DFT results

c-diindium trioxide, Tc_{In} center, charge +1, spin 3/2, on the In site with 6 O at a mean 2.18 Å, about S6 symmetry, nucleus: Tc with 6 O at 2.04 Å, part of the defect and with the most spin by r²SCAN on HSE06 geometries (remark: not checked against measurements) → eQV_zz/h for the technetium-99 nucleus -17.2 MHz